We ran LAK on r2SCAN geometries on 3C-SiC (space group F-43m) doped with 1.5×10²¹ cm⁻³ Pb occupying 3.12% of the C sites (periodically repeated neutral dopants, lattice constants fixed at the undoped r2SCAN values, no SOC) (remark: not checked against measurements; the valence band edge is ill-defined) and found that its calculated mean energy of the second-lowest impurity band in the gap (above the valence band edge) is 1.09 eV, its calculated bottom of the second-lowest impurity band in the gap (above the valence band edge) is 0.96 eV, its calculated top of the second-lowest impurity band in the gap (above the valence band edge) is 1.30 eV, its filling of the second-lowest impurity band in the gap is 100 %, its share on Pb of the second-lowest impurity band in the gap is 31 % and its share on Pb's neighbors of the second-lowest impurity band in the gap is 21 %.
When the (Ti_Si + S_C) complex in 4H-SiC (P6_3mc) (4H polytype, charge 0, spin 1, on the quasi-cubic site of C and the quasi-cubic site of Si, about C3v symmetry, nucleus: Ti with 4 C at 2.05 to 2.50 Å and 1 S at 2.31 Å, part of the defect and with the most spin) is calculated with DD-PBE0 on HSE06 geometries (remark: not checked against measurements), the quadrupole coupling eQVzz/h of ⁴⁷Ti is 21.4 MHz.
When the reaction SiHCl3* → SiHCl2* + Cl* on Si-terminated NbSi2(10-12) precovered with 9.1 Cl per nm² (lateral cell area: 1.53 nm²) is calculated with r2SCAN+rVV10//rev-vdW-DF2 (remark: the same calculation in rev-vdW-DF2 missed its lab check on clean surfaces' barriers; the layer has a lower arrangement that the search missed; the surface itself rearranges; counts from the reactant's rearranged layer; the top may be too high, as its layer is in a higher form than the reactant's; the search may have missed a lower arrangement of the layer; may include a further rebuilding of the surface; the clean surface's value is doubtful; it binds differently on the clean surface), the energy of the transition state less that on the clean surface, both relative to the gas is 2.21 eV.
We ran RPBE//rev-vdW-DF2 on the reaction Ir(EtCp)(cod)* → Ir(EtCp)* + cod* on Ir(111) precovered with 3.7 NH per nm² (1.61 nm² cell, cod: 1,5-cyclooctadiene) (remark: the layer has a lower arrangement that the search missed; the search may have missed a lower arrangement of the layer; only an estimate, as no saddle converged; DFT didn't follow the whole path) and found that its energy of the transition state relative to the gas-phase reactant is 3.61 eV.